First-principles data

Mg2Zn7(11-26) surface (R-3m, #166) was studied in DFT (r2SCAN), where its surface energy equals 0.9 J/m².
MgCd2Te2S(1 0 0) surface (Imm2, #44) was studied in r2SCAN+rVV10, where its surface energy equals 0.4 J/m².
The (110) surface of Y2NiInGe5 (Amm2) (no spin) was studied in DFT (r2SCAN), where its surface energy equals 1.0 J/m².
Within DFT (LDA), Ti3SnC2(10-12) surface (P63/mmc, #194) is found to have a surface energy of 2.3 J/m².
CaZnGe(0001) surface (P63/mmc, #194) was studied in DFT (r2SCAN), where its surface energy equals 1.0 J/m².
Tl4Nb4O13(0 1 1) surface (Pmma, #51) was studied in DFT (r2SCAN), where its surface energy equals 1.3 J/m².
The (210) surface of Rh2InTe (P21/c) was studied in DFT (r2SCAN), where its surface energy equals 0.9 J/m².
Within DFT (r2SCAN), the (111) surface of Ti2Co7 (Fmmm) is found to have a surface energy of 2.4 J/m².
Mg2Cu(0 1 3) surface (Fddd, #70) was studied in DFT (r2SCAN), where its surface energy equals 1.0 J/m².
Within DFT (r2SCAN), the (11-20) surface of Mg2Ir3Si (R-3m) is found to have a surface energy of 1.8 J/m².
La5Ga(1 0 0) surface (C2/m, #12) was studied in DFT (r2SCAN), where its surface energy equals 0.7 J/m².
Within DFT (r2SCAN), La3Ni6Ga2(1 1 0) surface (Im-3m, #229) (nonmagnetic calculation) is found to have a surface energy of 1.0 J/m².